DFT results

GaAs/In0.125Al0.6875Ga0.1875P on GaAs(110) by HSE06 + spin-orbit coupling → conduction band offset of In0.125Al0.6875Ga0.1875P with respect to GaAs 0.000609 eV, valence band offset of GaAs with respect to In0.125Al0.6875Ga0.1875P 0.765 eV, computed band gap Eg of GaAs 1.30 eV, computed band gap Eg of In0.125Al0.6875Ga0.1875P 2.07 eV
Si1−xGex (x = 0.4375)/Si1−xGex (x = 0.59375) heterojunction, (001) orientation, at the in-plane lattice constant of Si by HSE06 + spin-orbit coupling → conduction band offset of Si0.40625Ge0.59375 with respect to Si0.5625Ge0.4375 0.0628 eV, valence band offset of Si0.5625Ge0.4375 with respect to Si0.40625Ge0.59375 -0.166 eV, computed band gap Eg of Si0.5625Ge0.4375 0.816 eV, computed band gap Eg of Si0.40625Ge0.59375 0.713 eV
InxGa1−xP (x = 0.8125)/GaAs heterojunction, (001) orientation, at the in-plane lattice constant of In0.25Al0.75As by HSE06 + spin-orbit coupling → conduction band offset of GaAs with respect to In0.8125Ga0.1875P -0.0425 eV, valence band offset of In0.8125Ga0.1875P with respect to GaAs -0.497 eV, computed band gap Eg of In0.8125Ga0.1875P 1.54 eV, computed band gap Eg of GaAs 0.997 eV
GaSb/In0.5Ga0.5As0.9375Sb0.0625 heterojunction, (110) orientation, at the in-plane lattice constant of GaSb by HSE06 + spin-orbit coupling (remark: a layer has next to no gap) → conduction band offset of In0.5Ga0.5As0.9375Sb0.0625 with respect to GaSb -1.00 eV, valence band offset of GaSb with respect to In0.5Ga0.5As0.9375Sb0.0625 0.412 eV, computed band gap Eg of GaSb 0.593 eV, computed band gap Eg of In0.5Ga0.5As0.9375Sb0.0625 0.00201 eV
Cd0.25Mg0.75S0.375Se0.3125Te0.3125/In0.1875Al0.8125As0.375Sb0.625 heterojunction, (110) orientation, at the in-plane lattice constant of GaSb by HSE06 + spin-orbit coupling (remark: this method failed a lab check: barrier for electrons) → conduction band offset of In0.1875Al0.8125As0.375Sb0.625 with respect to Cd0.25Mg0.75S0.375Se0.3125Te0.3125 0.463 eV
InxGa1−xAs (x = 0.9375)/InxAl1−xAs (x = 0.8125) heterojunction, (001) orientation, at the in-plane lattice constant of InAs by HSE06 + spin-orbit coupling → conduction band offset of In0.8125Al0.1875As with respect to In0.9375Ga0.0625As 0.246 eV, valence band offset of In0.9375Ga0.0625As with respect to In0.8125Al0.1875As 0.0661 eV, computed band gap Eg of In0.9375Ga0.0625As 0.277 eV, computed band gap Eg of In0.8125Al0.1875As 0.589 eV
Al0.5Ga0.5As0.5625P0.4375/InxAl1−xP (x = 0.1875) heterojunction, (001) orientation, at the in-plane lattice constant of GaP0.5625Sb0.4375 by HSE06 + spin-orbit coupling → conduction band offset of In0.1875Al0.8125P with respect to Al0.5Ga0.5As0.5625P0.4375 -0.266 eV, valence band offset of Al0.5Ga0.5As0.5625P0.4375 with respect to In0.1875Al0.8125P 0.436 eV, computed band gap Eg of Al0.5Ga0.5As0.5625P0.4375 1.72 eV, computed band gap Eg of In0.1875Al0.8125P 1.89 eV
β-(InxGa1−x)2O3 (x = 0.125)/β-(AlxGa1−x)2O3 (x = 0.625) heterojunction, (010) orientation, at the in-plane lattice constant of β-Ga2O3 by a dielectric-dependent hybrid + spin-orbit coupling → conduction band offset of β-Al1.25Ga0.75O3 with respect to β-In0.25Ga1.75O3 1.49 eV, computed band gap Eg of β-In0.25Ga1.75O3 4.85 eV, computed band gap Eg of β-Al1.25Ga0.75O3 6.37 eV
Si0.8125Ge0.1875/Si0.28125Ge0.71875 on Si(001) by HSE06 + spin-orbit coupling → conduction band offset of Si0.28125Ge0.71875 with respect to Si0.8125Ge0.1875 0.204 eV, valence band offset of Si0.8125Ge0.1875 with respect to Si0.28125Ge0.71875 -0.554 eV, computed band gap Eg of Si0.8125Ge0.1875 0.980 eV, computed band gap Eg of Si0.28125Ge0.71875 0.630 eV
CdS1−xTex (x = 0.25)/In0.5Al0.1875Ga0.3125As0.5625P0.4375 heterojunction, (110) orientation, at the in-plane lattice constant of InP by HSE06 + spin-orbit coupling (remark: this method failed a lab check: barrier for electrons) → conduction band offset of In0.5Al0.1875Ga0.3125As0.5625P0.4375 with respect to CdS0.75Te0.25 0.216 eV